Simulation summary

crystal & case & functional & remark & result \\
\hline
gallium zinc oxide (amorphous, 1 Ga per 1 Zn) & O atom (bonded to 2 Ga and 1 Zn; 2.47 Å from the defect) at an O vacancy holding two H (charge 0; as two H on metals; the missing O was bonded to 2 Ga and 1 Zn; nearest metals Ga at 1.8 Å, Ga at 1.9 Å, Zn at 2.4 Å, Zn at 2.6 Å and Ga at 3.4 Å) & DFT (r2SCAN) & not checked against measurements; a learned potential made the glass; includes a lasting rearrangement of the glass; with the core hole its sign may differ & initial-state chemical shift of the O 1s binding energy from its mean in the defect-free film -0.01 eV; initial-state O 1s core-level binding energy shift relative to the same atom in the defect-free structure -0.18 eV \\
gallium zinc oxide (amorphous, 1 Ga per 2 Zn) & O atom (neighbours Ga at 1.84 Å (which has 4 O), Zn at 1.89 Å (4 O), Zn at 1.94 Å (4 O)), defect-free, melt-quenched sample 5 & DFT (r2SCAN) & not checked against measurements; a learned potential made the glass & initial-state chemical shift of the O 1s binding energy from its mean in the defect-free film 0.01 eV \\
amorphous InGaZnO_x (In/Ga/Zn molar ratio 1/4/1) & O atom (bonded to 2 Ga and 2 Zn; 3.16 Å from the defect) at an O vacancy holding one H (charge -1; as H on metal; the missing O was bonded to 2 Ga and 1 Zn; nearest metals Zn at 1.6 Å, Ga at 1.7 Å, Ga at 1.9 Å, Ga at 3.2 Å and Ga at 3.2 Å) & DFT (r2SCAN) & not checked against measurements; a learned potential made the glass; metals trap two of the electrons, and in HSE06 such forms are almost never as stable as charge +1; without the cell's charged background, about 0.2 eV higher per unit of positive charge; with the core hole its sign may differ & initial-state chemical shift of the O 1s binding energy from its mean in the defect-free film 0.31 eV; initial-state O 1s core-level binding energy shift relative to the same atom in the defect-free structure -0.06 eV \\
gallium zinc oxide (amorphous, 2 Ga per 1 Zn) & O atom (bonded to 1 Ga and 2 Zn; 2.99 Å from the defect) at interstitial H (charge +1; as a hydroxyl; nearest metals Ga at 2.3 Å, Zn at 2.4 Å, Ga at 2.5 Å, Ga at 2.5 Å and Zn at 2.6 Å) & DFT (r2SCAN) & not checked against measurements; a learned potential made the glass; without the cell's charged background, about 0.2 eV higher per unit of positive charge; with the core hole its sign may differ & initial-state chemical shift of the O 1s binding energy from its mean in the defect-free film -0.46 eV; initial-state O 1s core-level binding energy shift relative to the same atom in the defect-free structure 0.13 eV \\
amorphous In-Ga-Zn oxide (In:Ga:Zn = 2:1:3) & O atom (bonded to 1 In, 1 Ga and 2 Zn; 3.24 Å from the defect) at an O vacancy (charge 0; the missing O was bonded to 2 In and 1 Zn; nearest metals In at 1.7 Å, In at 2.2 Å, Zn at 2.4 Å, In at 3.0 Å and In at 3.1 Å) & DFT (r2SCAN) & not checked against measurements; a learned potential made the glass; with the core hole its sign may differ & initial-state chemical shift of the O 1s binding energy from its mean in the defect-free film 0.45 eV; initial-state O 1s core-level binding energy shift relative to the same atom in the defect-free structure 0.03 eV \\
amorphous InGaZnO_x (In/Ga/Zn molar ratio 2/3/1) & O atom (bonded to 1 In and 2 Ga; 2.69 Å from the defect) at an O vacancy holding two H (charge 0; as two H on metals; the missing O was bonded to 1 In, 2 Ga and 1 Zn; nearest metals Ga at 2.0 Å, Ga at 2.2 Å, In at 2.3 Å, Zn at 2.8 Å and Ga at 3.4 Å) & DFT (r2SCAN) & not checked against measurements; a learned potential made the glass; with the core hole its sign may differ & initial-state chemical shift of the O 1s binding energy from its mean in the defect-free film -0.28 eV; initial-state O 1s core-level binding energy shift relative to the same atom in the defect-free structure 0.26 eV \\
indium zinc oxide (amorphous, 1 In per 5 Zn) & O atom (bonded to 4 Zn; 2.78 Å from the defect) at an O vacancy (charge 0; the missing O was bonded to 1 In and 3 Zn; nearest metals Zn at 1.6 Å, Zn at 2.1 Å, Zn at 2.3 Å, In at 2.6 Å and Zn at 3.3 Å) & DFT (r2SCAN) & not checked against measurements; a learned potential made the glass; with the core hole its sign may differ & initial-state chemical shift of the O 1s binding energy from its mean in the defect-free film 0.32 eV; initial-state O 1s core-level binding energy shift relative to the same atom in the defect-free structure 0.28 eV \\
indium zinc oxide (amorphous, 5 In per 1 Zn) & O atom (bonded to 4 In; 2.96 Å from the defect) at interstitial H (charge -1; as H on metal; nearest metals In at 1.9 Å, In at 2.0 Å, In at 2.9 Å, In at 3.1 Å and In at 3.3 Å) & DFT (r2SCAN) & not checked against measurements; a learned potential made the glass; usually not the lowest form at this charge; includes a lasting rearrangement of the glass; without the cell's charged background, about 0.2 eV higher per unit of positive charge; with the core hole its sign may differ & initial-state chemical shift of the O 1s binding energy from its mean in the defect-free film 0.21 eV; initial-state O 1s core-level binding energy shift relative to the same atom in the defect-free structure 0.19 eV \\
indium gallium oxide (amorphous, 2 In per 1 Ga) & O atom (bonded to 1 In and 2 Ga; 2.53 Å from the defect) at an O vacancy (charge +2; the missing O was bonded to 3 In and 1 Ga; nearest metals Ga at 1.8 Å, In at 2.1 Å, In at 2.1 Å, In at 2.6 Å and Ga at 3.8 Å) & DFT (r2SCAN) & not checked against measurements; a learned potential made the glass; includes a lasting rearrangement of the glass; without the cell's charged background, about 0.2 eV higher per unit of positive charge; with the core hole its sign may differ & initial-state chemical shift of the O 1s binding energy from its mean in the defect-free film 0.22 eV; initial-state O 1s core-level binding energy shift relative to the same atom in the defect-free structure 0.34 eV \\
In$_{2}$O$_{3}$ in the amorphous phase & O atom (bonded to 4 In; 2.83 Å from the defect) at interstitial H (charge -1; as a hydroxyl; nearest metals In at 2.6 Å, In at 2.7 Å, In at 2.9 Å, In at 3.2 Å and In at 3.2 Å) & DFT (r2SCAN) & not checked against measurements; a learned potential made the glass; metals trap two of the electrons, and in HSE06 such forms are almost never as stable as charge +1; includes a lasting rearrangement of the glass; without the cell's charged background, about 0.2 eV higher per unit of positive charge; with the core hole its sign may differ & initial-state chemical shift of the O 1s binding energy from its mean in the defect-free film -0.09 eV; initial-state O 1s core-level binding energy shift relative to the same atom in the defect-free structure -0.10 eV \\
indium gallium oxide (amorphous, 3 In per 1 Ga) & O atom (bonded to 2 In and 1 Ga; 2.90 Å from the defect) at interstitial H (charge +1; as a hydroxyl; nearest metals Ga at 2.4 Å, In at 2.6 Å, In at 2.7 Å, In at 2.9 Å and In at 3.1 Å) & DFT (r2SCAN) & not checked against measurements; a learned potential made the glass; without the cell's charged background, about 0.2 eV higher per unit of positive charge; with the core hole its sign may differ & initial-state chemical shift of the O 1s binding energy from its mean in the defect-free film 0.03 eV; initial-state O 1s core-level binding energy shift relative to the same atom in the defect-free structure 0.27 eV \\
indium zinc oxide (amorphous, 1 In per 2 Zn) & O atom (bonded to 1 In and 3 Zn; 2.60 Å from the defect) at interstitial H (charge -1; as a hydroxyl; nearest metals Zn at 2.5 Å, Zn at 2.7 Å, In at 2.8 Å, Zn at 2.8 Å and In at 3.1 Å) & DFT (r2SCAN) & not checked against measurements; a learned potential made the glass; it may ionize in a larger cell; metals trap two of the electrons, and in HSE06 such forms are almost never as stable as charge +1; includes a lasting rearrangement of the glass; without the cell's charged background, about 0.2 eV higher per unit of positive charge; with the core hole its sign may differ & initial-state chemical shift of the O 1s binding energy from its mean in the defect-free film 0.02 eV; initial-state O 1s core-level binding energy shift relative to the same atom in the defect-free structure -0.25 eV \\